DFT results

We ran r2SCAN ΔSCF on r2SCAN+rVV10 geometries on a surface Pt atom (bonded to H and 9 Pt; 0.1 Å above the adsorbate-free surface's top heavy atom) beside the adsorbed product of the step OH* → O* + H* (earlier: OH is adsorbed alone) on clean Pt(111) (areal coverage of 0.94 per square nanometer) (remark: the program warned about the relaxation's electronic state; the product may have lower forms) and found that its Pt 4f7/2 BE (vs. EF, one-point calibration to experiment) is 71.61 eV, its Pt 4f7/2 binding energy shift relative to the substrate peak is 0.55 eV, its initial-state component of the Pt 4f7/2 binding energy shift with respect to the substrate line is 0.06 eV and its Pt 4f7/2 final-state shift vs. the substrate line is 0.49 eV.